{"formula": "4H-silicon carbide", "case": "substitutional arsenic impurity at the silicon site neighboring a substitutional vanadium impurity at the silicon site, at the h site of Si and the k site of Si, spin moment 0 μB in charge state +2 and 1 μB in charge state +1", "xc": "DD-r²SCAN", "remark": "the pair isn't bound at some charges; such values missed their lab check", "vertical emission energy if radiative (electron capture at charge +2) [eV]": 2.46, "vertical photoionization energy (electron release from charge +1) [eV]": 3.15, "vertical emission energy if radiative (hole capture at charge +1) [eV]": 0.36, "vertical photoionization energy (hole release from charge +2) [eV]": 1.05}
{"formula": "quartz (silica)", "sg": "P3_221, trigonal", "case": "nearest-neighbor C(Si)–Ge(Si) pair, spin state with total moment 1 μB for defect charge +1 and 0 μB for defect charge 0", "xc": "hybrid DFT (HSE06)", "remark": "such energies were too low in their lab check", "vertical emission energy if radiative (electron capture at charge +1) [eV]": 4.09, "vertical photoionization energy (hole release from charge +1) [eV]": 3.73}
{"formula": "wurtzite aluminum nitride", "case": "Mo(Al), spin state with total moment 2 μB for defect charge +1 and 1 μB for defect charge 0", "xc": "hybrid DFT (HSE06)", "remark": "the spin is unsure; such energies were too low in their lab check", "vertical emission energy if radiative (electron capture at charge +1) [eV]": 1.10, "vertical photoionization energy (electron release from charge 0) [eV]": 2.59, "vertical emission energy if radiative (hole capture at charge 0) [eV]": 3.00, "vertical photoionization energy (hole release from charge +1) [eV]": 4.49}
{"formula": "monoclinic ZrO2", "sg": "P21/c", "case": "interstitial N, net spin 1 μB at charge 0 and 0 μB at charge -1, in a metastable form at charge 0", "xc": "DD-r²SCAN", "remark": "one charge is never the lowest (negative U); such values missed their lab check", "vertical emission energy if radiative (electron capture at charge 0) [eV]": 1.54, "vertical photoionization energy (electron release from charge -1) [eV]": 4.67}
{"formula": "hexagonal La2O3", "sg": "P-3m1", "case": "Bi on La's site, net spin 1 μB at charge +1 and 0 μB at charge 0", "xc": "DD-r²SCAN", "remark": "one charge is never the lowest (negative U); the host also self-traps holes; such values missed their lab check", "vertical emission energy if radiative (hole capture at charge 0) [eV]": 0.46, "vertical photoionization energy (hole release from charge +1) [eV]": 2.29}
{"formula": "rutile germanium dioxide", "sg": "P4_2/mnm, tetragonal", "case": "Ag(Ge), N↑ − N↓ equivalent to 0 μB at q = +1 and 1 μB at q = 0, higher-lying local minimum at q = +1", "xc": "HISS", "remark": "such values missed their lab check", "vertical emission energy if radiative (electron capture at charge +1) [eV]": 2.87, "vertical photoionization energy (electron release from charge 0) [eV]": 4.88, "vertical emission energy if radiative (hole capture at charge 0) [eV]": 0.16, "vertical photoionization energy (hole release from charge +1) [eV]": 2.17}
{"formula": "zinc blende SiGe", "case": "Cu(Si), atomically ordered alloy, net magnetization 1 μB/cell (q = 0), 0 μB/cell (q = -1)", "xc": "hybrid DFT (HSE06)", "remark": "the spin is unsure; a lower electronic state was found; such energies were too low in their lab check", "vertical emission energy if radiative (electron capture at charge 0) [eV]": 0.58, "vertical photoionization energy (hole release from charge 0) [eV]": 0.51}
{"formula": "wurtzite gallium nitride", "case": "nearest-neighbor Fe(Ga)–V(N) pair, spin state with total moment 5 μB for defect charge +1 and 4 μB for defect charge 0", "xc": "DD-r²SCAN", "remark": "such values missed their lab check", "vertical emission energy if radiative (electron capture at charge +1) [eV]": 1.30, "vertical photoionization energy (electron release from charge 0) [eV]": 2.39, "vertical emission energy if radiative (hole capture at charge 0) [eV]": 1.30, "vertical photoionization energy (hole release from charge +1) [eV]": 2.39}
{"formula": "diamond cubic silicon", "sg": "Fd-3m, cubic", "case": "nearest-neighbor In(Si)–Zn(Si) pair, spin state with total moment 1 μB for defect charge 0 and 0 μB for defect charge -1", "xc": "DD-r²SCAN", "remark": "depends on the cell's size; such values missed their lab check", "vertical emission energy if radiative (electron capture at charge 0) [eV]": 0.86, "vertical photoionization energy (electron release from charge -1) [eV]": 0.92, "vertical emission energy if radiative (hole capture at charge -1) [eV]": 0.23, "vertical photoionization energy (hole release from charge 0) [eV]": 0.29}
{"formula": "wurtzite zinc oxide", "sg": "P6_3mc, hexagonal", "case": "nearest-neighbor Cu(Zn)–V(O) pair, spin state with total moment 1 μB for defect charge +2 and 0 μB for defect charge +1", "xc": "HISS", "remark": "such values missed their lab check", "vertical emission energy if radiative (electron capture at charge +2) [eV]": 0.47, "vertical photoionization energy (electron release from charge +1) [eV]": 2.37, "vertical emission energy if radiative (hole capture at charge +1) [eV]": 1.09, "vertical photoionization energy (hole release from charge +2) [eV]": 2.99}
{"formula": "diamond-cubic germanium", "case": "nearest-neighbor Ga(Ge)–S(Ge) pair, spin state with total moment 0 μB for defect charge +1 and 1 μB for defect charge 0", "xc": "HISS", "remark": "such values missed their lab check", "vertical emission energy if radiative (electron capture at charge +1) [eV]": 0.20, "vertical photoionization energy (electron release from charge 0) [eV]": 0.29, "vertical emission energy if radiative (hole capture at charge 0) [eV]": 0.77, "vertical photoionization energy (hole release from charge +1) [eV]": 0.86}
{"formula": "zinc-blende ZnSe", "sg": "F-43m", "case": "Ti on Zn's site, net spin 1 μB at charge +1 and 2 μB at charge 0", "xc": "HISS", "remark": "such values missed their lab check", "vertical emission energy if radiative (electron capture at charge +1) [eV]": 1.15, "vertical photoionization energy (electron release from charge 0) [eV]": 1.88, "vertical emission energy if radiative (hole capture at charge 0) [eV]": 0.98, "vertical photoionization energy (hole release from charge +1) [eV]": 1.71}
{"formula": "alpha-Al2O3", "sg": "R-3c", "case": "Nb on Al's site, net spin 2 μB at charge 0 and 3 μB at charge -1", "xc": "HISS", "remark": "such values missed their lab check", "vertical emission energy if radiative (electron capture at charge 0) [eV]": 1.46, "vertical photoionization energy (electron release from charge -1) [eV]": 3.76, "vertical emission energy if radiative (hole capture at charge -1) [eV]": 5.68, "vertical photoionization energy (hole release from charge 0) [eV]": 7.98}
{"formula": "monoclinic hafnium oxide", "case": "nearest-neighbor Ti(Hf)–N(i) pair, N↑ − N↓ equivalent to 0 μB at q = +3 and 1 μB at q = +2, higher-lying local minimum at q = +2", "xc": "DD-r²SCAN", "remark": "it has rearranged away from the named sites; such values missed their lab check", "vertical emission energy if radiative (electron capture at charge +3) [eV]": 1.93, "vertical photoionization energy (electron release from charge +2) [eV]": 4.15}
{"formula": "beta-gallium oxide", "case": "nearest-neighbor Ti(Ga)–H(i) pair, Ga site with O coordination number 6 and average bond distance 2.00 Å, supercell moment 0 μB for charge +2, 1 μB for charge +1, metastable atomic arrangement for charge +1", "xc": "HISS", "remark": "the pair isn't bound at some charges; the host also self-traps holes; such values missed their lab check", "vertical emission energy if radiative (hole capture at charge +1) [eV]": 2.24, "vertical photoionization energy (hole release from charge +2) [eV]": 4.60}
{"formula": "IGZO", "sg": "P2/m, monoclinic", "case": "nearest-neighbor Mg(Zn)–N(O) pair, cation-ordered structure, O site coordinated by 2 Ga + 2 Zn, average distance 1.99 Å, total magnetic moment 2 μB for q = +3 and 1 μB for q = +2, metastable configuration for q = +3", "xc": "HISS", "remark": "one charge is never the lowest (negative U); the pair isn't bound at some charges; such values missed their lab check", "vertical emission energy if radiative (electron capture at charge +3) [eV]": 0.97, "vertical photoionization energy (hole release from charge +3) [eV]": 3.07}